DFT results

zinc blende gallium bismuthide (space group F-43m) was studied in r2SCAN meta-GGA, where its formation energy per atom equals -0.03 eV atom⁻¹.
Within HSE06 hybrid DFT, Ruddlesden-Popper ZrBa2O4 is found to have a formation energy per atom of -3.20 eV atom⁻¹.
Within r2SCAN meta-GGA, Ti5MoN6 (titanium molybdenum nitride) (space group C2/m) is found to have a formation energy per atom of -1.69 eV atom⁻¹.
Within r2SCAN meta-GGA, ScAl2CON (space group R-3m) is found to have a formation energy per atom of -1.81 eV atom⁻¹.